compound & space group & system & experiment & functional & EA [eV] \\
\hline
(001)-oriented rutile HfO$_{2}$ surface & P4$_{2}$/mnm & 8.1 Å thick layer & HfO2 (phase not stated): electron affinity = 2.5 eV & PBE & 2.1 \\